Calculated properties

r2SCAN meta-GGA gives an O atom (bonded to 2 In and 2 Ga at 1.86 to 2.27 Å) in amorphous In-Ga-Zn-O (In:Ga:Zn = 2:1:1) (defect-free, quenched sample 1) (remark: such values missed their lab check; a learned potential made the glass) a quadrupole coupling C_Q of ¹⁷O of 2.34 MHz and a field-gradient asymmetry η of 0.45.

HSE06 on r2SCAN geometries gives an O atom (bonded to 3 In and 1 Zn; 3.85 Å from the defect) at an O vacancy holding one H (charge +1; as H on metal; the missing O was bonded to 1 In and 3 Zn; nearest metals Zn at 1.9 Å, Zn at 2.3 Å, In at 2.6 Å, Zn at 2.9 Å and Ga at 3.2 Å) in a-InGaZnO4 (cooling rate 270 K/ps) (remark: such values missed their lab check; a learned potential made the glass; includes a lasting rearrangement of the glass) a quadrupole coupling C_Q of ¹⁷O of 1.62 MHz.

r2SCAN meta-GGA gives an O atom (bonded to 4 In; 2.79 Å from the defect) at an O vacancy holding one H (charge +1; as H on metal; the missing O was bonded to 3 In and 1 Zn; nearest metals In at 2.0 Å, Zn at 2.5 Å, In at 2.6 Å, In at 2.8 Å and In at 3.0 Å) in amorphous In-Zn oxide (In:Zn = 5:1) (remark: such values missed their lab check; a learned potential made the glass) a quadrupole coupling C_Q of ¹⁷O of -0.87 MHz and a field-gradient asymmetry η of 0.59.

r2SCAN meta-GGA predicts that an O atom (bonded to 1 In, 1 Ga and 2 Zn at 1.88 to 2.18 Å) in amorphous In-Ga-Zn oxide (In:Ga:Zn = 4:2:3) (defect-free, quenched sample 5) (remark: such values missed their lab check; a learned potential made the glass) has a quadrupole coupling C_Q of ¹⁷O of -2.82 MHz and a field-gradient asymmetry η of 0.19.

r2SCAN with semicore states predicts that an O atom (bonded to 2 In and 2 Zn at 1.90 to 2.29 Å) in amorphous In-Ga-Zn-O (In:Ga:Zn = 2:1:2) (defect-free, quenched sample 1) (remark: such values missed their lab check; a learned potential made the glass) has a quadrupole coupling C_Q of ¹⁷O of 2.05 MHz.

LAK on r2SCAN geometries gives an O atom (neighbours Zn at 1.95 Å (which has 5 O), In at 2.05 Å (5 O), In at 2.05 Å (5 O); 2.61 Å from the defect) at an O vacancy holding one H (charge +1; as H on metal; the missing O was bonded to 3 In; nearest metals In at 2.0 Å, In at 2.3 Å, In at 2.5 Å, Zn at 3.6 Å and In at 3.7 Å) in amorphous In-Ga-Zn oxide (In:Ga:Zn = 3:1:2) (remark: such values missed their lab check; a learned potential made the glass) a quadrupole coupling C_Q of ¹⁷O of 3.87 MHz and a field-gradient asymmetry η of 0.14.

HSE06 on r2SCAN geometries gives an O atom (bonded to 4 In; 3.67 Å from the defect) at an O vacancy (charge 0; the missing O was bonded to 2 In and 2 Zn; nearest metals In at 1.8 Å, Zn at 2.0 Å, Zn at 2.1 Å, In at 2.4 Å and Zn at 3.2 Å) in amorphous In-Ga-Zn-O (In:Ga:Zn = 3:1:1) (remark: such values missed their lab check; a learned potential made the glass) a quadrupole coupling C_Q of ¹⁷O of -1.85 MHz.

HSE06 on r2SCAN geometries predicts that an O atom (bonded to 1 In and 2 Ga; 2.87 Å from the defect) at an O vacancy holding one H (charge -1; as H on metal; the missing O was bonded to 3 In and 1 Ga; nearest metals In at 2.0 Å, Ga at 2.1 Å, In at 2.2 Å, In at 2.4 Å and Ga at 3.2 Å) in amorphous In-Ga-O with In:Ga = 1:1 (remark: such values missed their lab check; a learned potential made the glass; it may ionize in a larger cell; metals trap two of the electrons, and in HSE06 such forms are almost never as stable as charge +1) has a quadrupole coupling C_Q of ¹⁷O of 4.26 MHz.

HSE06 on r2SCAN geometries predicts that an O atom (bonded to 1 Ga and 2 Zn; 2.79 Å from the defect) at an O vacancy holding one H (charge -1; as H on metal; the missing O was bonded to 2 Ga and 1 Zn; nearest metals Ga at 1.6 Å, Ga at 1.7 Å, Zn at 2.1 Å, Zn at 2.6 Å and Zn at 3.5 Å) in amorphous Ga-Zn oxide (Ga:Zn = 1:2) (remark: such values missed their lab check; a learned potential made the glass; metals trap two of the electrons, and in HSE06 such forms are almost never as stable as charge +1) has a quadrupole coupling C_Q of ¹⁷O of 4.89 MHz.

r2SCAN with semicore states gives an O atom (bonded to 1 Ga and 2 Zn at 1.82 to 1.95 Å) in amorphous In-Ga-Zn-O (In:Ga:Zn = 5:1:3) (defect-free, quenched sample 1) (remark: such values missed their lab check; a learned potential made the glass) a quadrupole coupling C_Q of ¹⁷O of 4.48 MHz.

HSE06 on r2SCAN geometries gives an O atom (bonded to 3 Ga; 3.47 Å from the defect) at interstitial H (charge -1; as a hydroxyl; nearest metals Ga at 2.5 Å, Ga at 2.5 Å, Ga at 2.8 Å, Ga at 3.0 Å and Ga at 3.0 Å) in a-Ga2O3 (remark: such values missed their lab check; a learned potential made the glass; metals trap two of the electrons, and in HSE06 such forms are almost never as stable as charge +1; includes a lasting rearrangement of the glass) a quadrupole coupling C_Q of ¹⁷O of 4.39 MHz.

HSE06 on r2SCAN geometries predicts that an O atom (bonded to 3 In and 1 Ga; 3.17 Å from the defect) at interstitial H (charge +1; as a hydroxyl; nearest metals Ga at 2.4 Å, Ga at 2.7 Å, In at 2.8 Å, Ga at 3.1 Å and Ga at 3.4 Å) in amorphous In-Ga-Zn oxide (In:Ga:Zn = 3:2:1) (remark: such values missed their lab check; a learned potential made the glass) has a quadrupole coupling C_Q of ¹⁷O of 2.66 MHz.

r2SCAN with semicore states predicts that an O atom (bonded to 4 In at 2.08 to 2.46 Å) in amorphous In-Ga-O with In:Ga = 2:1 (defect-free, quenched sample 2) (remark: such values missed their lab check; a learned potential made the glass) has a quadrupole coupling C_Q of ¹⁷O of 3.23 MHz.

r2SCAN meta-GGA gives an O atom (bonded to 2 Ga and 1 Zn; 2.57 Å from the defect) at an O vacancy holding one H (charge -1; as H on metal; the missing O was bonded to 1 Ga and 2 Zn; nearest metals Ga at 1.8 Å, Zn at 2.0 Å, Zn at 2.6 Å, Zn at 3.2 Å and Zn at 3.7 Å) in amorphous In-Ga-Zn-O (In:Ga:Zn = 1:1:2) (remark: such values missed their lab check; a learned potential made the glass; it may ionize in a larger cell; metals trap two of the electrons, and in HSE06 such forms are almost never as stable as charge +1; includes a lasting rearrangement of the glass) a quadrupole coupling C_Q of ¹⁷O of 5.45 MHz and a field-gradient asymmetry η of 0.34.

LAK on r2SCAN geometries predicts that an O atom (bonded to 2 In and 2 Ga at 1.88 to 2.44 Å) in amorphous In-Ga oxide (In:Ga = 3:1) (defect-free, quenched sample 1) (remark: such values missed their lab check; a learned potential made the glass) has a quadrupole coupling C_Q of ¹⁷O of -2.13 MHz.

LAK on r2SCAN geometries predicts that an O atom (bonded to 1 In, 2 Ga and 1 Zn; 2.51 Å from the defect) at an O vacancy holding one H (charge -1; as H on metal; the missing O was bonded to 1 Ga and 3 Zn; nearest metals Zn at 1.7 Å, Zn at 1.8 Å, Zn at 2.3 Å, Ga at 2.8 Å and In at 3.5 Å) in amorphous In-Ga-Zn-O (In:Ga:Zn = 1:2:1) (remark: such values missed their lab check; a learned potential made the glass; metals trap two of the electrons, and in HSE06 such forms are almost never as stable as charge +1; the sign means little, as η is near 1) has a quadrupole coupling C_Q of ¹⁷O of 2.28 MHz.

HSE06 on r2SCAN geometries gives an O atom (bonded to 3 In at 2.02 to 2.18 Å) in amorphous In-Ga-Zn-O (In:Ga:Zn = 10:1:1) (defect-free, quenched sample 3) (remark: such values missed their lab check; a learned potential made the glass) a quadrupole coupling C_Q of ¹⁷O of 5.78 MHz.

r2SCAN meta-GGA gives an O atom (bonded to 2 Ga and 1 Zn; 2.30 Å from the defect) at interstitial H (charge -1; as a hydroxyl; nearest metals Zn at 2.4 Å, Ga at 2.4 Å, Ga at 2.9 Å, Ga at 3.1 Å and Ga at 3.6 Å) in amorphous Ga-Zn oxide (Ga:Zn = 5:1) (remark: such values missed their lab check; a learned potential made the glass; metals trap two of the electrons, and in HSE06 such forms are almost never as stable as charge +1; includes a lasting rearrangement of the glass) a quadrupole coupling C_Q of ¹⁷O of 4.10 MHz and a field-gradient asymmetry η of 0.53.

HSE06 on r2SCAN geometries gives an O atom (bonded to 2 In and 2 Ga; 2.36 Å from the defect) at an O vacancy holding two H (charge +2; as one H on metal and a hydroxyl; the missing O was bonded to 1 In, 1 Ga and 2 Zn; nearest metals Ga at 1.7 Å, Zn at 2.1 Å, Zn at 2.3 Å, In at 2.8 Å and Ga at 3.5 Å) in amorphous In-Ga-Zn-O (In:Ga:Zn = 1:3:2) (remark: such values missed their lab check; a learned potential made the glass) a quadrupole coupling C_Q of ¹⁷O of 1.31 MHz.

HSE06 on r2SCAN geometries gives an O atom (neighbours Zn at 2.12 Å (which has 4 O), In at 2.13 Å (5 O), In at 2.16 Å (5 O), Zn at 2.17 Å (5 O); 2.27 Å from the defect) at an O vacancy (charge +2; the missing O was bonded to 1 In and 3 Zn; nearest metals Zn at 2.0 Å, In at 2.3 Å, Zn at 2.4 Å, Zn at 2.5 Å and In at 3.6 Å) in amorphous In-Ga-Zn oxide (In:Ga:Zn = 5:1:6) (remark: such values missed their lab check; a learned potential made the glass) a quadrupole coupling C_Q of ¹⁷O of -2.84 MHz and a field-gradient asymmetry η of 0.47.

HSE06 on r2SCAN geometries gives an O atom (bonded to 2 In and 2 Zn; 3.51 Å from the defect) at an O vacancy (charge +2; the missing O was bonded to 1 In and 3 Zn; nearest metals Zn at 2.4 Å, Zn at 2.4 Å, Zn at 2.4 Å, In at 2.6 Å and Zn at 3.1 Å) in amorphous In-Ga-Zn-O (In:Ga:Zn = 1:1:4) (remark: such values missed their lab check; a learned potential made the glass; includes a lasting rearrangement of the glass) a quadrupole coupling C_Q of ¹⁷O of -1.12 MHz.